Task: estimate the hybrid DFT (HSE06) result for InPt2Se3 [P-3m1].
Answer: theoretical band-gap energy 0.00 eV

Q: What does hybrid DFT (HSE06) give for Sn2La2Sr [P4/mbm]?
A: The theoretical band-gap energy is 0.00 eV.

Q: What does hybrid DFT (HSE06) give for CaNi4Ir2 [I4/mmm]?
A: The theoretical band-gap energy is 0.00 eV.

Task: estimate the hybrid DFT (HSE06) result for KEuBr3 [R-3].
Answer: theoretical band-gap energy 3.30 eV

Task: estimate the DFT (r2SCAN) result for ordered Hf0.2Zr0.8Zn [P4/mmm].
Answer: theoretical band-gap energy 0.00 eV

Q: What does hybrid DFT (HSE06) give for CrTa2O6 [P-1]?
A: The theoretical band-gap energy is 1.17 eV.

Task: estimate the hybrid DFT (HSE06) result for C10H6BrNO2 [P-1].
Answer: theoretical band-gap energy 2.49 eV

Task: estimate the r2SCAN+U result for AgTi(SO4)2 [C2/m].
Answer: theoretical band-gap energy 1.98 eV

Task: estimate the DFT (r2SCAN) result for Ce6B2C3Br3 [P2/m].
Answer: theoretical band-gap energy 0.00 eV

Q: What does hybrid DFT (HSE06) give for PtZnMgO4 [Imma]?
A: The theoretical band-gap energy is 2.70 eV.

Q: What does DFT (r2SCAN) give for Sc8In [I4/mmm]?
A: The theoretical band-gap energy is 0.00 eV.

Q: What does GW (G0W0@r2SCAN) give for AgPS [Pnma]?
A: The theoretical band-gap energy is 1.00 eV.

Q: What does hybrid DFT (HSE06) give for YbBPO5 [P3221]?
A: The theoretical band-gap energy is 3.37 eV.

Task: estimate the hybrid DFT (HSE06) result for WCu2Te4 [I-42m].
Answer: theoretical band-gap energy 1.11 eV

Q: What does hybrid DFT (HSE06) give for C18H20Cu2I2N2O4S2 [P-1]?
A: The theoretical band-gap energy is 1.25 eV.

Task: estimate the r2SCAN+rVV10 result for ErHoCBr2 [P3m1] (remark: 4f levels left out).
Answer: theoretical band-gap energy 1.08 eV

Task: estimate the hybrid DFT (HSE06) result for Rh3Y [P63/mmc].
Answer: theoretical band-gap energy 0.00 eV
Experiment gives it a band gap of 0 eV (CeNi3 type, a metal, no gap).

Q: What does hybrid DFT (HSE06) give for TiAg2CaS4 [I-42m]?
A: The theoretical band-gap energy is 2.33 eV.

Q: What does r2SCAN+rVV10 give for C6H4Cl2O2S [P21/c]?
A: The theoretical band-gap energy is 3.34 eV.

Q: What does DFT (r2SCAN) give for Zn2AgMgSc4 [R-3m]?
A: The theoretical band-gap energy is 0.00 eV.

Task: estimate the DFT (r2SCAN) result for Mg3NiAg2 [P4/mmm].
Answer: theoretical band-gap energy 0.00 eV

Q: What does hybrid DFT (HSE06) give for C16H16NO2Ru [P-1]?
A: The theoretical band-gap energy is 3.43 eV.

Task: estimate the hybrid DFT (HSE06) result for MgZn4Co6O16 [Cm].
Answer: theoretical band-gap energy 0.83 eV

Task: estimate the hybrid DFT (HSE06) result for Ba3FeB3O9 [R-3].
Answer: theoretical band-gap energy 3.72 eV

Q: What does r2SCAN+rVV10 give for NbRbCs2Te4 [I-42m]?
A: The theoretical band-gap energy is 1.42 eV.

Task: estimate the hybrid DFT (HSE06) result for PaSr2K3Te6 [C2/m].
Answer: theoretical band-gap energy 2.35 eV

Q: What does hybrid DFT (HSE06) give for AgBaSeBr [R-3m]?
A: The theoretical band-gap energy is 2.49 eV.

Task: estimate the hybrid DFT (HSE06) result for CrInNa2F8 [Cmmm].
Answer: theoretical band-gap energy 5.24 eV

Q: What does hybrid DFT (HSE06) give for Cs3NaNp2S6 [C2/m]?
A: The theoretical band-gap energy is 2.56 eV.

Task: estimate the DFT (r2SCAN) result for Ga2VTi3C2 [P3m1].
Answer: theoretical band-gap energy 0.00 eV

Task: estimate the hybrid DFT (HSE06) result for MnPdTiSe4 [Cm].
Answer: theoretical band-gap energy 0.00 eV

Task: estimate the DFT (r2SCAN) result for Sn3Pt2NiY3 [P-62m].
Answer: theoretical band-gap energy 0.00 eV